{"compound": "Al3Hf", "space_group": "I4/mmm", "system": "free-standing [100] nanowire (d = 1.49 nm), D0₂₂ structure, 40 atoms per repeat, Al30Hf10, 300 K, current along the wire axis", "method": "RPBE on rescaled r2SCAN geometries", "remark": "not checked against measurements; partly reconstructed from the ideal cut; functionals differ widely on its moments", "ballistic conductance Gb [G₀]": 6.45, "specific ballistic conductance Gb/A [×10¹⁵ S/m²]": 0.281, "ballistic conductance per unit area normalised by its bulk value": 0.550, "CRTA conductivity divided by the bulk value at identical τ": 0.188, "majority-spin fraction of the ballistic conductance [%]": 49}
{"compound": "Os2Al3", "space_group": "I4/mmm", "system": "free-standing [100] nanowire (d = 0.63 nm), 7 atoms per unit cell, composition Al4Os3, T = 300 K, transport along the wire axis", "method": "RPBE on rescaled r2SCAN geometries", "remark": "not checked against measurements; functionals differ widely on its moments; very sensitive to the Fermi level", "ballistic conductance Gb [G₀]": 2.81, "specific ballistic conductance Gb/A [×10¹⁵ S/m²]": 0.690, "ballistic conductance per unit area normalised by its bulk value": 1.28, "CRTA conductivity divided by the bulk value at identical τ": 0.582, "majority-spin fraction of the ballistic conductance [%]": 50}